Calculated properties

SiSn in P63mc, (10-10) surface, 3.7 Å film, hydrogen-capped; HSE06@PBE; calculated band gap 2.08 eV
LaCoSi in P4/nmm; GGA-PBE; net moment 0.10 μB/atom
ZnNi₂O₄ spinel; SevenNet-0 (machine-learned potential); volume 10.3 Å³/atom
ZnPS₃ in C2/m, isolated sheet, layer number N = 1; r²SCAN+D3(BJ); hole mass (harmonic mean over directions) 0.495 m_e